Calculated properties

crystal & case & method & remark & surface excess energy per unit area relative to the parent crystal, averaged over both sides [J/m²] & total energy relative to the bulk m-phase (P21/c) [meV per cation] & magnitude of the vacuum-level step across the film [eV] \\
\hline
T-phase (P42/nmc) HfO2 (112) film with 8 layers of metal ions and vacuum on both sides & lattice allowed to relax in the film plane, areas evaluated as cut, nothing adsorbed, axes of the 3.6 × 3.6 × 5.2 Å cell & r²SCAN+rVV10 & not checked against measurements; the film left that phase as it relaxed, and what it became depends on the search & 1.539 & 564.3 & 0.02 \\